DFT results

harmonic transition-state theory on RPBE//rev-vdW-DF2 predicts that MoBr4(ads) → MoBr3(ads) + Br(ads) on Si-terminated tetragonal MoSi2(112), N(CH3)2-precovered at 4.0 nm⁻² (1.24 nm² cell) (remark: the surface itself rearranges; the layer rearranges into a higher form than its reference, and a lower one may exist; the path may rise further; only an estimate, as no saddle converged; may be too fast, as any rise to the separated fragments isn't counted) has a log10 of the reactive sticking probability at 300 °C, assuming no blocking by the layer of -43.9.
rev-vdW-DF2//r2SCAN+rVV10 predicts that the reaction O-SnCl3* + NH3 → O-SnCl2(NH2)* + HCl (co-reactant's ligand exchange; following O-H* + SnCl4 → O-SnCl3* + HCl; the grafted Sn is bonded to one O of the surface) on α-cristobalite SiO2(101) with 4.9 single silanols per nm² (1.63 nm² cell) (remark: not checked against measurements) has an initial-state adsorption energy ΔE_ads (negative if energetically favourable) of -1.27 eV, a net energy change from isolated reactants to isolated products of 0.46 eV, a ΔE from infinitely separated reactants to infinitely separated products for the best of the sites tested of 0.40 eV, a relative energy of the adsorbed product state before desorption (separated reactants = 0) of -0.02 eV and an energy cost of releasing the product molecule from the surface into the gas phase of 0.49 eV.
HSE06 predicts that the (N_{O}–V_{O}) defect complex in m-hafnium oxide (on the O site with 3 Hf neighbours at a mean 2.08 Å and the O site with 3 Hf neighbours at a mean 2.08 Å, net spin 1 μB at charge +2 and 0 μB at charge +1, in a metastable form at charge +1) (remark: one charge is never the lowest (negative U)) has a mass-weighted atomic displacement between the relaxed +2 and +1 charge states of 3.08 amu^½ Å and a max. atomic displacement, +2/+1 of 0.14 angstrom.
PBEsol on r2SCAN geometries predicts that amorphous La2Si2O7 with one added Ag atom (Fermi level at mid-gap) (remark: not checked against measurements; a learned potential made the glass) has a charge state with the lowest formation energy of 1 e.
r2SCAN on HSE06 geometries predicts that the (Mg_{Si}–Sc_{Si}) defect complex in 4H-silicon carbide in P63mc (4H polytype, charge 0, spin 3/2, on the hexagonal site of Si and the quasi-cubic site of Si, about Cs symmetry, nucleus: Sc with 4 C at 2.10 to 2.15 Å, part of the defect, 2.1 Å from the atom with the most spin) (remark: not checked against measurements; the ground state is unsure) has a ⁴⁵Sc quadrupolar coupling constant CQ of 9.47 MHz.
harmonic transition-state theory on optB88-vdW//rev-vdW-DF2 predicts that HCOOH(a) → CHOH(a) + O(a) on Ir(211) precovered with 1.6 hexafluoroacetylacetonato ligands/nm² (1.82 nm² cell, hfac: hexafluoroacetylacetonate) (remark: the same calculation in rev-vdW-DF2 missed its lab check on clean surfaces' barriers; any barrier to entering the layer is left out) has a log10 of the reactive sticking probability at 300 °C, assuming no blocking by the layer of -0.5.
PBEsol ΔSCF on r2SCAN+rVV10 geometries predicts that a C atom (in CH3; bonded to 3 H, and to 3 W of the surface) of the adsorbed product of the step AlMe3 → AlMe2* + Me* on W(110)-(2×1) with 0.5 ML of O in threefold hollow sites (coverage 0.88 per nm²) (remark: not checked against measurements; the product may have lower forms) has a C 1s CLS (reference: C bonded to 3 H and Al in TMAl gas, WF of the adsorbate-free surface added) of -0.38 eV.
LAK on r2SCAN geometries predicts that an O atom (bonded to 4 Zn; 4.00 Å from the defect) at interstitial H (charge +1; as a hydroxyl; nearest metals Zn at 2.3 Å, Zn at 2.4 Å, In at 2.7 Å, Zn at 2.9 Å and Zn at 3.2 Å) in amorphous indium-zinc oxide (1:3 In:Zn) (remark: such values missed their lab check; a learned potential made the glass; includes a lasting rearrangement of the glass) has a C_Q(¹⁷O) of -1.61 MHz.
r2SCAN gives an In atom (bonded to 5 O; 3.85 Å from the defect) at an O vacancy holding one H (charge -1; as H on metal; the missing O was bonded to 1 In and 3 Zn; nearest metals Zn at 1.9 Å, Zn at 2.0 Å, Zn at 2.1 Å, In at 2.6 Å and Zn at 3.1 Å) in amorphous indium-zinc oxide (1:5 In:Zn) (remark: not checked against measurements; a learned potential made the glass; metals trap two of the electrons, and in HSE06 such forms are almost never as stable as charge +1; without the cell's charged background, about 0.2 eV higher per unit of positive charge; with the core hole its sign may differ) an initial-state ΔBE(In 1s) vs. the In mean in the defect-free film of 0.31 eV and an In 1s BE shift (initial state only, same atom, defective minus pristine) of -0.19 eV.
RPBE on r2SCAN geometries predicts that the point defect In_{Ti} in titanium silicon carbide (Ti3SiC2) in P63/mmc (the lowest of the inequivalent sites) (remark: not checked against measurements) has a solution energy of In relative to bulk In and bulk Ti of 4.44 eV.
LDA on rescaled PBEsol geometries predicts that the close-packed A-step edge (square microfacet) on the (111) face of cobalt disilicide (CoSi2) (fluorite structure, unreconstructed, one layer high) (remark: not checked against measurements; not resolved from the numerical error) has an A in the step energy per length β(w) = β0 + A/w² (w = terrace width) of 579 meV Å.
LAK on r2SCAN geometries predicts that an O atom (bonded to 1 Ga and 3 Zn; 3.86 Å from the defect) at an O vacancy holding one H (charge +1; as H on metal; the missing O was bonded to 2 Ga and 1 Zn; nearest metals Zn at 1.9 Å, Ga at 2.0 Å, Ga at 2.4 Å, Zn at 3.2 Å and Ga at 3.3 Å) in amorphous Ga-Zn oxide (Ga:Zn = 1:2) (remark: such values missed their lab check; a learned potential made the glass) has a C_Q(¹⁷O) of -1.98 MHz.
r2SCAN predicts that the (Mg_{Ga}–Sn_{Ga}) defect complex in monoclinic gallium oxide (charge 0, on the Ga site with 6 O at 1.94 to 2.07 Å) has an average partial charge from Bader analysis of 3 oxygen atoms 3.4 Å away from the defect center of -1.32 e, a Bader charge of one Ga atom 4.0 Å from the defect center of 2.00 e, a Bader charge of one Ga atom 4.5 Å from the defect center of 2.00 e and a Bader charge of one Ga atom 4.7 Å from the defect center of 2.00 e.
r2SCAN gives an As vacancy near the interface of Al2O3 on In0.5Ga0.5As(110) (9.1 Å into the In0.5Ga0.5As from interface 2, the lower (110) face of In0.5Ga0.5As against Al2O3, at a site bonded to 2 Ga + 2 In, Fermi level at the VBM of In0.5Ga0.5As, against grey As) (remark: one site in one model; not checked against measurements) a formation energy (q = +3) of 3.41 eV, a formation energy (q = +2) of 3.18 eV, a formation energy (q = +1) of 2.46 eV, a formation energy (q = 0) of 3.00 eV, a formation energy (q = -1) of 3.30 eV and a formation energy (q = -2) of 4.21 eV.
HISS gives Rh on Hf's site in HfZrO4 in Pc (net spin 0 μB at charge -3 and 1 μB at charge -4, in a metastable form at charge -3) (remark: it has rearranged away from the named sites; a lower electronic state was found; one charge is never the lowest (negative U); the host also self-traps holes; such barriers missed their lab check, and real ones can be far lower) a Marcus barrier height for hole trapping at the defect with charge -4 of 2.39 eV.
r2SCAN with HSE06 band edges predicts that Na on Sc's site in cubic Sc2O3 in Ia-3 (on the 8a site with 6 O neighbours at a mean 2.12 Å) (remark: the carriers may be the host's own; a charge may not be stable; the host's gap may be too narrow; the carriers probably lie mostly on the host's atoms) has an E(+2/0) - E_VBM of 0.51 eV and an E_CBM - E(+2/0) of 5.18 eV.